First-principles data

Calculations on a Zn atom (with a share of the trapped electrons; neighbours O at 1.93, 1.99 and 2.00 Å; nearest metal Zn at 2.43 Å; 2.31 Å from the defect) at interstitial H (charge -1; as a hydroxyl; nearest metals Zn at 2.0 Å, Zn at 2.3 Å, Zn at 2.5 Å, Zn at 2.5 Å and Zn at 2.8 Å) in In-Zn-O in the amorphous phase (In:Zn at. ratio 1:5) with r2SCAN (remark: such values missed their lab check; a learned potential made the glass; it may ionize in a larger cell; metals trap two of the electrons, and in HSE06 such forms are almost never as stable as charge +1) yield a ⁶⁷Zn quadrupolar coupling constant C_Q of 9.4 MHz and a quadrupole asymmetry parameter η of 0.44.
Calculations on an N atom (in C8H24N4Ta; bonded to 2 C and Ta; N-C 1.45 Å, N-Ta 2.04 Å) of reacted Ta(NMe2)5 (split into C8H24N4Ta (on Al and Ru), C2H5N (on Al and Ru) and H (on Ru)) on bare RuAl (110) substrate (surface coverage 1.00 nm⁻²) with r2SCAN ΔSCF on r2SCAN+rVV10 geometries (remark: not checked against measurements; other products may be lower; the hole is probably overscreened in this small cell; a charge-transfer final state, so the main line may lie higher) yield a core-level N 1s binding-energy shift (relative to N bonded to 2 C and Ta in gaseous Ta(NMe2)5, a mean over 5 such atoms, after adding the adsorbate-free surface's work function) of 0.16 eV and a final-state (screening) part of the N 1s shift (relative to N bonded to 2 C and Ta in gaseous Ta(NMe2)5, a mean over 5 such atoms, after adding the adsorbate-free surface's work function) of -1.60 eV.
With r2SCAN+rVV10//rev-vdW-DF2, we obtain for H$_2$O* + Cl* → HCl* + OH* over Ir(111) at an Cl precoverage of 7.8 per nm² (slab cell with a surface area of 1.03 nm²) (remark: the same calculation in rev-vdW-DF2 missed its lab check on clean surfaces' barriers; the barrier may be too high, as the path starts above the reactants' lowest state; the search may have missed a lower arrangement of the layer; it binds differently on the clean surface) a TS energy shift, covered minus clean surface, gas-referenced of 0.55 eV.
With HSE06, we obtain for a defect pair of a Nb substitutional on Hf and a Zr substitutional on Hf (NbHf–ZrHf) in baddeleyite-type HfO$_2$ (charge 0, spin 1/2, about C1 symmetry, nucleus: Zr with 7 O at 2.04 to 2.27 Å, part of the defect, 3.92 Å from the atom with the most spin) (remark: hardly checked against measurements for such a metal; the isotropic part is numerically unsure by about 3 MHz; the isotropic part lacks core polarization) a smallest-magnitude principal value of the ⁹¹Zr hyperfine tensor of -0.18 MHz, a ⁹¹Zr principal hyperfine coupling constant of intermediate magnitude of -0.89 MHz and an A(⁹¹Zr) principal value (largest in magnitude) of -2.14 MHz.
With HSE06 on r2SCAN geometries, we obtain for an O atom (bonded to 1 Ga and 2 Zn; 2.88 Å from the defect) at an O vacancy holding one H (charge -1; as H on metal; the missing O was bonded to 3 Ga; nearest metals Ga at 1.5 Å, Ga at 1.9 Å, Ga at 2.0 Å, Zn at 2.5 Å and Zn at 3.4 Å) in Ga-Zn-O in the amorphous phase (Ga:Zn at. ratio 1:2) (remark: such values missed their lab check; a learned potential made the glass; it may ionize in a larger cell; metals trap two of the electrons, and in HSE06 such forms are almost never as stable as charge +1) a C_Q (e²qQ/h) of ¹⁷O of 4.12 MHz.
With LAK on r2SCAN geometries, we obtain for an O atom (bonded to 3 Ga; 2.89 Å from the defect) at interstitial H (charge +1; as a hydroxyl; nearest metals Ga at 2.3 Å, Ga at 2.4 Å, Ga at 2.7 Å, Ga at 2.9 Å and Ga at 3.0 Å) in amorphous Ga-Zn oxide (Ga:Zn = 5:1) (remark: such values missed their lab check; a learned potential made the glass) a C_Q (e²qQ/h) of ¹⁷O of 4.65 MHz.
Calculations on a Pd substitutional on N (PdN) in NbN (space group P-6m2) (chemical potentials bounded by the elemental phases or spontaneous vacancy formation, competing compounds not considered) with r2SCAN (remark: not checked against measurements) yield a heat of solution of bulk palladium at the Nb-rich limit of 6.67 eV and a heat of solution of bulk palladium at the N-rich limit of 9.33 eV.
With PBEsol on r2SCAN geometries, we obtain for one impact of a neutral 25 eV O atom on amorphous SiO$_2$ surface with a free OH density of 1.4 nm⁻² (incident along the normal, aimed at a point 0.1 Å from the highest Si atom, on a line that passes 1.28 Å from O at the top and 1.96 Å from H 0.1 Å above the top, slab at 0 K, at the moment of the greatest force on the projectile) (remark: not checked against measurements; one trajectory, not a mean; a learned potential made the glass) a potential energy U, with U = 0 for the slab at rest and the projectile infinitely far away of 15.86 eV.
Calculations on an Os substitutional on In (OsIn) in bixbyite In$_2$O$_3$ (In site in a shell of 6 O, mean radius 2.19 Å, charge states +3 and +2 with net moments of 2 μB and 3 μB respectively, the +2 state being metastable) with HISS (remark: such barriers missed their lab check, and real ones can be far lower) yield a Marcus activation energy for electron capture by the defect in charge state +3 of 0.28 eV.
With RPBE//rev-vdW-DF2, we obtain for the elementary step HCHO* → HCO* + H* on the Ru(0001) surface precovered by 1.9 chd nm⁻² (1.59 nm² cell, chd: 1,3-cyclohexadiene) (remark: an adsorbed state may be short-lived) an activation energy of the reverse reaction from the separately adsorbed products of 0.52 eV.
With HSE06 on r2SCAN geometries, we obtain for an O atom (bonded to 3 In at 2.06 to 2.18 Å) in non-crystalline In–Ga–Zn oxide with [In]:[Ga]:[Zn] = 3:1:1 (melt-quench model no. 5, without defects) (remark: such values missed their lab check; a learned potential made the glass) a C_Q (e²qQ/h) of ¹⁷O of 3.24 MHz.
With HSE06 (relaxed in HSE06), we obtain for interstitial O in amorphous In-Ga-Zn oxide (In:Ga:Zn = 2:1:3) (at a site where it rests at charge 0 as a peroxide ion, with O bonded to Zn at 2.01 Å, Ga at 2.13 Å, Zn at 2.39 Å, and O bonded to Zn at 1.98 Å, Zn at 2.09 Å, In at 2.50 Å) (remark: a learned potential made the glass; not checked against measurements, and a related check on crystals missed; one site in one model; includes a lasting rearrangement of the glass) a (-/2-) charge transition level below the CBM of 0.73 eV, a (0/2-) charge transition level above the VBM of 1.76 eV and a (-/2-) charge transition level above the VBM of 1.44 eV.